Computed values

crystal & space group & system & method & remark & result \\
\hline
C6H5BrN2 & P-1, no. 2 & pressurized to 2 GPa & HSE06+D3 & - & mean atomic volume 10.9 Å3/atom \\
Y4Ag3Zn & P4/mmm & +2% biaxial strain in the (001) plane, other dimensions held & r2SCAN & - & near-Fermi-level density of states (DOS, window half-width ≈ 0.2 eV) 0.647 states/eV per atom; E(ε) − E(0) 8.628 meV per atom; direction-averaged in-plane stress σip (positive for tension) 2.865 GPa \\
LaZnSi & P-6m2 & - & r2SCAN & - & mean atomic volume 22.6 Å3/atom \\
ordered PbSn0.5Si0.5P2 & I-4, no. 82 & - & SOGGA11 & doubtful: it relaxed to a cell whose proportions differ from the given one's by over 8% & mean atomic volume 23.5 Å3/atom \\
Cu4N & Pm-3m & on the lattice of Co4N & r2SCAN & - & near-Fermi-level density of states (DOS, window half-width ≈ 0.2 eV) 0.294 states/eV per atom; G_VRH 79.98 GPa; polycrystalline Young's modulus (Hill) 216.5 GPa; elastic stiffness coefficient c12 153.2 GPa; elastic stiffness coefficient c44 53.94 GPa; νH 0.354 \\
NaTlIn2Cl4 & P2/m & - & PBEsol & - & direction-averaged optical dielectric constant 4.798; directionally averaged long-wavelength refractive index 2.190 \\
Ca3CoO & Pm-3m & - & r²SCAN+rVV10 & doubtful & net magnetization 0.15 Bohr magnetons per atom \\
Ni1 Ru2 W1 & P4/mmm, no. 123 & - & PBEsol & - & elastic stiffness coefficient c13 261.7 GPa; elastic stiffness coefficient c33 453.5 GPa; elastic stiffness coefficient c44 215.0 GPa; νH 0.278; isotropic aggregate VP 6.200 km s⁻¹; S-wave velocity of the polycrystalline material 3.437 km s⁻¹ \\